First-principles data

Within DFT (PBEsol), HgMgSe2 [Cmc21] is found to have a conduction-band effective mass of 0.22 m₀.

Within AM05, 2H-CuAlO₂ [P6₃/mmc] ((101̄0)-plane biaxial strain: +1.5%, cell clamped out of plane) is found to have a conduction-band effective mass of 0.61 m₀.

MgZn₅S₃Te₃ [P3m1] was studied in hybrid DFT (HSE06), where its calculated minimum direct band gap equals 1.169 eV.

Within DFT (PBEsol), SbAs3Te6 [P21/m] is found to have a formation energy of 0.00 eV per atom.